DFT results

* BiO6Sr2Tm [P21/c], (001) surface plane: r²SCAN E_surf 1.17 J/m2
* Hf2Ni3Si [P63/mmc], (11-23) surface plane, spin-unpolarized: r²SCAN E_surf 2.32 J/m2
* CaGa3LaO7 [Cmm2], (111) surface plane: r²SCAN E_surf 1.15 J/m2
* Ca2FeLiN2 [P42/mnm], (112) surface plane: r²SCAN E_surf 1.07 J/m2
* IrLa16Si11 [P-4], (201) surface plane: r²SCAN E_surf 1.03 J/m2
* Ge3SbTe5Tl [Cm], (101) surface plane: r2SCAN+rVV10 E_surf 0.33 J/m2
* hematite (Fe2O3), (01-12) surface plane: r2SCAN+U E_surf 1.32 J/m2; vs measured: Fe2O3 (R-3c): mean surface energy = 1.357 J/m²
* CeIr2 [Fd-3m], (210) surface: r²SCAN E_surf 1.86 J/m2